When Li2RbAsS4 in I-42m, #121 is calculated with DD-r2SCANH with spin-orbit coupling, the excess of the least direct gap over the band gap by DD-r2SCANH is 0.01 eV.
When Al2HgO4 in Fd-3m, #227 is calculated with DD-r2SCANH with spin-orbit coupling, the excess of the least direct gap over the band gap by DD-r2SCANH is 0.00 eV.
We ran DD-r2SCANH with spin-orbit coupling on Bi2Pb5O4F8 in P-1, #2 and found that its excess of the least direct gap over the band gap by DD-r2SCANH is 0.05 eV.
We ran DD-r2SCANH with spin-orbit coupling on ZnCN2 (zinc cyanamide) in I-42d, #122 and found that its excess of the least direct gap over the band gap by DD-r2SCANH is 0.43 eV.
When InCaF3 in R3m, #160 is calculated with DD-r2SCANH with spin-orbit coupling, the excess of the least direct gap over the band gap by DD-r2SCANH is 0.46 eV.
When CaMgZr2N4 in R-3m is calculated with DD-r2SCANH with spin-orbit coupling, the excess of the least direct gap over the band gap by DD-r2SCANH is 0.85 eV.
We ran DD-r2SCANH with spin-orbit coupling on cotunnite-type barium bromochloride and found that its excess of the least direct gap over the band gap by DD-r2SCANH is 0.00 eV.
When P4S in Amm2 is calculated with DD-r2SCANH, the excess of the least direct gap over the band gap by DD-r2SCANH is 0.05 eV.
When MgAs2O6 in P-31m, #162 is calculated with DD-r2SCANH with spin-orbit coupling, the excess of the least direct gap over the band gap by DD-r2SCANH is 0.12 eV.
When Bi4Re2O13 in P-1 is calculated with DD-r2SCANH with spin-orbit coupling, the excess of the least direct gap over the band gap by DD-r2SCANH is 0.05 eV.
We ran DD-r2SCANH with spin-orbit coupling on As2TeS2 in P21/c, #14 and found that its excess of the least direct gap over the band gap by DD-r2SCANH is 0.02 eV.
When InLiGeS4 in I-4, #82 is calculated with DD-r2SCANH with spin-orbit coupling, the excess of the least direct gap over the band gap by DD-r2SCANH is 0.00 eV.
When NaRbTe in Pnma, #62 is calculated with DD-r2SCANH with spin-orbit coupling, the excess of the least direct gap over the band gap by DD-r2SCANH is 0.00 eV.
We ran DD-r2SCANH with spin-orbit coupling on Y2CF2 in P-3m1, #164 and found that its excess of the least direct gap over the band gap by DD-r2SCANH is 0.19 eV.
When Mg2InSbO6 in R3 is calculated with DD-r2SCANH with spin-orbit coupling, the excess of the least direct gap over the band gap by DD-r2SCANH is 0.10 eV.
When HgSrO2 in R-3m, #166 is calculated with DD-r2SCANH with spin-orbit coupling, the excess of the least direct gap over the band gap by DD-r2SCANH is 0.21 eV.
When Ba2HfZrO6 in Fm-3m is calculated with DD-r2SCANH with spin-orbit coupling, the excess of the least direct gap over the band gap by DD-r2SCANH is 0.00 eV.
We ran DD-r2SCANH on NaBH4 (sodium tetrahydroborate) in P42/nmc, #137 and found that its excess of the least direct gap over the band gap by DD-r2SCANH is 0.06 eV.
We ran DD-r2SCANH on ScOCl in P4/nmm and found that its excess of the least direct gap over the band gap by DD-r2SCANH is 0.25 eV.
We ran DD-r2SCANH with spin-orbit coupling on Nb2Se9 in P-1 and found that its excess of the least direct gap over the band gap by DD-r2SCANH is 0.04 eV.
We ran DD-r2SCANH with spin-orbit coupling on ZrKCsF6 in F-43m, #216 and found that its excess of the least direct gap over the band gap by DD-r2SCANH is 0.00 eV.
When Sr4Ba2N3H3 in C2/m, #12 is calculated with DD-r2SCANH with spin-orbit coupling, the excess of the least direct gap over the band gap by DD-r2SCANH is 0.07 eV.
We ran DD-r2SCANH with spin-orbit coupling on ordered Hg0.25Zn0.75O in I-4m2, #119 and found that its excess of the least direct gap over the band gap by DD-r2SCANH is 0.17 eV.
When CdLiNaO2 in I212121, #24 is calculated with DD-r2SCANH with spin-orbit coupling, the excess of the least direct gap over the band gap by DD-r2SCANH is 0.00 eV.